Task: estimate the PBEsol on HSE06 geometries result for Ga on Mg's site next to Li on Mg's site in MgO in Fm-3m (charge +1, spin 1/2, about Cs symmetry, nucleus: Mg with 6 O at 2.00 to 2.22 Å, 2.22 Å from the atom with the most spin) (remark: HSE06, which gave the structure, may spread the hole too far; the isotropic part lacks core polarization).
Answer: ²⁵Mg isotropic hyperfine coupling constant 2.33 MHz and anisotropic ²⁵Mg hyperfine coupling constant b (A∥ = a + 2b) -0.35 MHz